Simulation summary

## one Nb atom on free-standing monolayer h-BN with a single B vacancy whose 3 rim atoms are replaced by O
rev-vdW-DF2 on r2SCAN+rVV10 geometries results
remark: not checked against measurements; a trap on the path costs more to leave; assumes that the spin changes freely
out-of-plane migration barrier through the layer from the landing site: 0.76 eV

## tetragonal BaTiO3 in P4mm, C on Ba's site
DFT-HSE06 results
remark: the perfect host is probably unstable at 0 K; the host's gap is unsure
(0/+2) charge transition level above the VBM: 3.29 eV
(0/+2) charge transition level below the CBM: 0.07 eV

## a free-standing (001) film of 6 cation layers cut from polar orthorhombic (Pca21) HfO2, polar axis c, 1×2 cell, with 1 × (OH⁻ added on the positive face and H⁺ added on the negative face) per 52 Å² cell
r2SCAN on r2SCAN+rVV10 geometries results
remark: not checked against measurements; includes the effect of the field from its faces' net charge
slab energy in excess of the bulk crystal and free H2O at 0 K, divided by the total area of both surfaces: 1.643 J/m2
energy measured from the monoclinic (P21/c) bulk and a reservoir of free H2O at 0 K: 509.4 meV per cation

## H interstitial in amorphous In-Ga-Zn-O (In:Ga:Zn = 5:1:6), S1 (162-atom structural model)
DFT-r2SCAN results
remark: a learned potential made the glass; not checked against measurements
average site energy over all O sites, referenced to the lowest-energy configuration found, q = +1: 0.78 eV
energy standard deviation across all O sites, charge +1: 0.39 eV

## orthorhombic Sr2Rh5B4 in Fmmm, r²SCAN geometry, a < b < c setting
r2SCAN + Boltzmann transport with a constant mean free path results
remark: this method missed its lab check
1/(e·abs(mean RH)) at 295 K: 1.35 ×10²² cm⁻³
Hall mobility at 295 K divided by the mean free path in nm: 2.41 cm² V⁻¹ s⁻¹

## Σ21 (4-21)[11-2] symmetric tilt grain boundary in CsCl-type RhAl
DFT-r2SCAN results
remark: not checked against measurements
ideal work of separation: 3.04 J/m2

## wurtzite AlN with Zn on 4.17% of the cation sites and O on 4.17% of the anion sites, zero pressure, one Al46Zn2N46O2 SQS, single-domain state
DFT-r2SCAN results
remark: not checked against measurements
e33: 1.44 C/m²
e31: -0.55 C/m²
e15: -0.30 C/m²
effective thin-film piezoelectric coefficient e31,f: -0.95 C/m²

## non-crystalline InGaZnO4, O atom (bonded to 2 Ga and 1 Zn; 3.23 Å from the defect) at an O vacancy (charge 0; the missing O was bonded to 1 Ga and 2 Zn; nearest metals Zn at 1.8 Å, Zn at 2.4 Å, Ga at 3.5 Å, Zn at 3.6 Å and Zn at 3.6 Å)
HSE06 on r2SCAN geometries results
remark: such values missed their lab check; a learned potential made the glass; it may ionize in a larger cell; includes a lasting rearrangement of the glass
¹⁷O C_Q: 5.04 MHz